{"formula": "gas-phase dissociative ionization of the CoCl₂–tetrahydrofuran complex to CoCl₂⁺, free neutral THF and 2 electrons", "case": "thf: tetrahydrofuran", "xc": "r2SCAN-D4//ωB97X-D3(BJ)", "remark": "not checked against measurements", "0 K thermochemical threshold energy [eV]": 10.94}
{"formula": "amorphous oxide of In and Zn in the atomic ratio 1:1", "case": "O atom (bonded to 1 In and 3 Zn at 1.92 to 2.22 Å), melt-quench model no. 7, without defects", "xc": "LAK on r2SCAN geometries", "remark": "such values missed their lab check; a learned potential made the glass", "¹⁷O quadrupolar coupling constant C_Q [MHz]": -3.32}
{"formula": "[Ga(C₅H₇NO₄)(H₂O)₃]+ in aqueous media", "case": "octahedral, singlet, ligand bound by 1 amine N and 2 carboxyl O; ligand, in any protonation state: L-glutamate", "xc": "B3LYP-D4/C-PCM with no outer waters", "highest harmonic vibrational frequency [1/cm]": 3794}
{"formula": "InCl₂F + HF → InClF₂ + HCl (gas-phase protonolysis)", "xc": "collision-limit rate theory on ωB97M-V//ωB97X-D3(BJ)", "remark": "this method missed its lab check on rates; no saddle was found, and the real rate may be far lower", "log10 per-collision reaction probability (upper bound, 100 °C, high-pressure limit)": -7.7, "log10 per-collision reaction probability (upper bound, 200 °C, high-pressure limit)": -6.1, "log10 per-collision reaction probability (upper bound, 300 °C, high-pressure limit)": -5.0, "log10 per-collision reaction probability (upper bound, 400 °C, high-pressure limit)": -4.2}
{"formula": "monoclinic ZrO₂", "sg": "P2₁/c", "case": "V_O–Nb_Zr complex, charge +2, spin 1/2, on the O site with 3 Zr at a mean 2.09 Å, about C1 symmetry, nucleus: O with 2 Zr at 2.04 to 2.15 Å and 1 Nb at 2.10 Å, 2.1 Å from the atom with the most spin", "xc": "DD-PBE0 on HSE06 geometries", "isotropic part of the ¹⁷O hyperfine tensor [MHz]": 3.19, "anisotropic ¹⁷O hyperfine coupling constant b (A∥ = a + 2b) [MHz]": -3.84, "oxygen-17 quadrupole coupling constant (QCC) [MHz]": 2.20, "atomic spin population (Voronoi partitioning) [electrons]": 0.040}
{"formula": "amorphous In₂O₃", "case": "In atom (bonded to 6 O; 3.95 Å from the defect) at an O vacancy (charge 0; the missing O was bonded to 4 In; nearest metals In at 1.9 Å, In at 2.1 Å, In at 2.3 Å, In at 2.8 Å and In at 3.9 Å)", "xc": "HSE06 on r2SCAN geometries", "remark": "such values missed their lab check, which had only other elements; a learned potential made the glass; the structure isn't a minimum in HSE06; it may ionize in a larger cell", "C_Q(¹¹⁵In) [MHz]": -158}
{"formula": "sphalerite-type CdTe", "case": "Ptᵢ defect", "xc": "DD-RSH-CAM", "remark": "a lower state may be missing; this method missed its lab check on levels", "emission FWHM at room temperature for electron capture in charge state +1 [eV]": 0.25}
{"formula": "a bilayer of GaSe-type Ga2SSe (S-Ga-Ga-Se from the bottom) midway between AbbA BccB and AbbA CaaC stacking", "case": "sites lettered from the bottom, anions in capitals", "xc": "r2SCAN+rVV10", "remark": "not checked against measurements", "ΔE vs. AbbA BccB stacking [meV per unit cell]": 14.33, "vdW gap d_vdW (atomic plane to atomic plane) [Å]": 3.361, "potential step ΔV (upper minus lower vacuum) [mV]": 431.0}
{"formula": "N vacancy near the interface of Si₃N₄ on polar Al₀.₂₅Ga₀.₇₅N surfaces", "case": "1.2 Å into the a-Si₃N₄ layer from interface 1 with the (0001) metal face of Al₀.₂₅Ga₀.₇₅N", "xc": "r²SCAN", "remark": "one site in one model; shallow levels aren't counted", "equilibrium charge state with EF = E_VBM of Al₀.₂₅Ga₀.₇₅N [e]": 3, "stable defect charge state at EF = EC of Al₀.₂₅Ga₀.₇₅N [e]": -1}
{"formula": "CHCHCHCHCO* + O* → CCHCHCHCO* + OH* on Pt(111)", "xc": "harmonic transition-state theory on optB88-vdW//rev-vdW-DF2", "remark": "the same calculation in rev-vdW-DF2 missed its lab check on barriers", "log10 of the forward reaction rate per site in s⁻¹ at unit coverages and 200 °C": -1.6, "log10 of the forward reaction rate per site in s⁻¹ at unit coverages and 300 °C": 1.0, "log10 of the forward reaction rate per site in s⁻¹ at unit coverages and 400 °C": 2.9, "log₁₀(k_−1/s⁻¹), reverse step, per site with θ = 1 for each reacting adsorbate, T = 300 °C": 0.8}
{"formula": "amorphous phase of In-Ga-Zn-O with 2:1:3 cation stoichiometry", "case": "O atom (neighbours Ga at 1.93 Å (which has 4 O), In at 2.08 Å (5 O), In at 2.23 Å (6 O); 1.95 Å from the defect) at an O vacancy (charge +2; the missing O was bonded to 3 In and 1 Zn; nearest metals In at 2.1 Å, In at 2.4 Å, In at 2.7 Å, Zn at 2.8 Å and Zn at 3.4 Å)", "xc": "HSE06 on r2SCAN geometries", "remark": "such values missed their lab check; a learned potential made the glass; includes a lasting rearrangement of the glass", "¹⁷O quadrupolar coupling constant C_Q [MHz]": 5.31, "asymmetry parameter η of the electric field gradient tensor": 0.84}
{"formula": "gaseous CoFCl(tmeda)", "case": "name: chlorofluoro(tetramethylethylenediamine)cobalt", "xc": "ωB97X-D3(BJ)", "largest chlorine–cobalt–nitrogen bond angle [degrees]": 109, "smallest F–Co–N valence angle [degrees]": 102, "largest fluorine–cobalt–nitrogen bond angle [degrees]": 104, "angle N-Co-N [degrees]": 87}
{"formula": "amorphous oxide of In and Zn in the atomic ratio 5:1", "case": "O atom (bonded to 3 In at 2.10 to 2.12 Å), melt-quench model no. 6, without defects", "xc": "LAK on r2SCAN geometries", "remark": "such values missed their lab check; a learned potential made the glass", "¹⁷O quadrupolar coupling constant C_Q [MHz]": 4.44}
{"formula": "solid Rh(C5Me5)(cod)", "case": "P21/c molecular solid, 4 f.u. in each primitive cell, hypothetical packing borrowed from the analogous cobalt compound", "xc": "PBE0-D4//rev-vdW-DF2", "remark": "the same calculation in rev-vdW-DF2 missed its lab check on differences between like compounds; melting and decomposition are ignored; this method overstates metal-organics' vapor pressures, on average over tenfold", "log₁₀(P_sat/Pa) at 25 °C": 0.3}
{"formula": "(OH + H)/Si₀.₅Ge₀.₅(100) (one Si–OH and one Ge–H per dimer, alternate sides of the row)", "case": "etch step (*GeH)(*Si)2Si(OH) + HF(g) + HF(g) → (*GeH)(*Si)2SiF + HF(g) + H2O(g) (HF replacing OH, with a second HF as the proton's relay), central Si, starting bonds to O/Si/Si/Ge = 1.66/2.35/2.36/2.47 Å, dissociation of the 1.66 Å bond, 1.22 nm² per cell", "xc": "HSE06-D3(BJ)//r2SCAN+rVV10 with a ωB97M-V cluster correction", "remark": "r2SCAN+rVV10 missed its lab check on barriers; one random arrangement of the alloy", "activation energy from the adsorbed state [eV]": 1.01, "ΔE‡ measured from the separated reactants [eV]": -0.31, "energy barrier for the back reaction from the adsorbed product complex [eV]": 0.85, "effective activation energy Ea,eff (largest rise from any state to any subsequent state, desorption included) [eV]": 1.01}
{"formula": "HfN", "sg": "Fm-3m", "case": "interstitial Ga", "xc": "optB86b-vdW on r2SCAN geometries", "remark": "not checked against measurements; it pushes an atom of N off its site", "solution energy of Ga relative to bulk Ga [eV]": 8.51}
{"formula": "scandium-substituted rock-salt MgO with 2 Mg vacancies, 4 Sc for Mg per 16 formula units", "case": "most stable of the configurations tested, unstressed C2/m structure", "xc": "GGA-PBEsol", "remark": "not checked against measurements", "calculated band gap [eV]": 4.37}
{"formula": "a-InGaZnO₄ model prepared by cooling at 3 K/ps", "case": "96 O atoms, melt-quench model no. 6, without defects", "xc": "r2SCAN with semicore states", "remark": "such values missed their lab check; a learned potential made the glass", "average magnitude of the ¹⁷O quadrupole coupling constant C_Q over all O atoms [MHz]": 3.64, "mean absolute ¹⁷O quadrupolar coupling constant C_Q over the 47 sites coordinated by 3 metal atoms [MHz]": 4.75, "mean absolute ¹⁷O quadrupolar coupling constant C_Q over the 49 sites coordinated by 4 metal atoms [MHz]": 2.57}
{"formula": "layered hexagonal (held flat) GaN with Mg on 16.7% of the cation sites and Zr on 16.7% of the cation sites", "case": "clamped to the wurtzite phase's (0001) plane at 0% biaxial strain, one quasi-random Ga32Mg8Zr8N48 cell", "xc": "r2SCAN+rVV10", "remark": "not checked against measurements", "a [Å]": 3.287, "c-axis lattice constant [Å]": 4.896}
{"formula": "m-HfO₂", "case": "Ta_Hf–Sn_Hf complex, total magnetic moment 1 μB for q = -2 and 2 μB for q = -3", "xc": "DD-r2SCAN", "remark": "the pair isn't bound at some charges; the host also self-traps holes; such values missed their lab check", "vertical emission energy for radiative hole capture at charge state -3 [eV]": 5.10}
{"formula": "CFO* dissociation to CO* + F* at the (100) surface of iridium", "xc": "optB88-vdW//rev-vdW-DF2", "remark": "not checked against measurements", "ΔE_rxn (species adsorbed separately) [eV]": -0.81}
{"formula": "Cl/Rh(110) (single adatom)", "xc": "RPBE", "remark": "not checked against measurements", "adatom adsorption energy E_ads (gas-phase atom as zero, negative if bound) [eV]": -3.213}
{"formula": "m-HfO₂(1̄11) fluorinated to 18.3 F per nm²", "case": "reaction Hf(C2H5)* + F* + C2H6(g) → Hf(C2H5)2* + HF(g) at a top Hf atom (originally bonded to 6 F; already out on the surface, 6.3 Å from its lattice site), 1.31 nm² supercell with the surface rebuilt", "xc": "HSE06-D3(BJ)//r2SCAN+rVV10", "remark": "not checked against measurements; the surface has many rebuilt forms, and lower ones may exist; the surface is metastable, as it has a lower form", "reaction energy of the ligand uptake step [eV]": 2.35}
{"formula": "one additional O atom incorporated in an amorphous Ni₅₀Ta₅₀ matrix", "case": "average over simulation cells", "xc": "r²SCAN", "remark": "not checked against measurements; a learned potential made the glass", "zero-point correction to the activation energy of permeation (from triplet O2 gas) [eV]": 0.01}